Co4 Cr1 Si4 Ti3 (Pmc21) was studied in PBEsol+DMFT at 600 K with a fixed double counting, paramagnetic, where its gap in the paramagnetic DMFT spectral function equals 0.0 eV, its mass enhancement m*/m from DFT+DMFT equals 1.64, its DMFT electronic specific heat coefficient per formula unit equals 40.8 mJ/(mol K²), its DMFT local moment μ_loc (instantaneous) equals 2.57 μB and its long-lived local magnetic moment (DMFT) equals 1.53 μB.

Co1 Hf4 Pd5 Sn4 (P-42m) (double counting: fixed, bands: pbesol, kelvin: 600) was studied in PBEsol+DMFT at 600 K with a fixed double counting, paramagnetic, where its gap in the paramagnetic DMFT spectral function equals 0.0 eV, its mass enhancement m*/m from DFT+DMFT equals 2.56, its DMFT electronic specific heat coefficient per formula unit equals 41.5 mJ/(mol K²), its DMFT long-time local moment along one axis in the paramagnetic state, maximum over sites equals 1.18 μB and its largest equal-time local moment ⟨m_z²⟩^(1/2) from dynamical mean-field theory (DMFT) equals 1.64 μB.

Within PBEsol+DMFT at 600 K with a fixed double counting, paramagnetic, NiPt2Zn (P4/mmm) (double counting: fixed, kelvin: 600) is found to have a gap in the paramagnetic DMFT spectral function of 0.0 eV, a mass enhancement m*/m from DFT+DMFT of 1.60, a DMFT electronic specific heat coefficient per formula unit of 16.4 mJ/(mol K²), a DMFT long-time local moment along one axis in the paramagnetic state, maximum over sites of 0.30 μB and a largest equal-time local moment ⟨m_z²⟩^(1/2) from dynamical mean-field theory (DMFT) of 1.04 μB.

Within PBEsol+DMFT at 600 K with a fixed double counting, paramagnetic, Fe4 Ge6 Ni2 Y3 (I4/mmm) (double counting: fixed, bands: pbesol, kelvin: 600) is found to have a gap in the paramagnetic DMFT spectral function of 0.0 eV, a mass enhancement m*/m from DFT+DMFT of 2.98, a DMFT electronic specific heat coefficient per formula unit of 146.1 mJ/(mol K²), a DMFT long-time local moment along one axis in the paramagnetic state, maximum over sites of 1.62 μB and a largest equal-time local moment ⟨m_z²⟩^(1/2) from dynamical mean-field theory (DMFT) of 2.25 μB.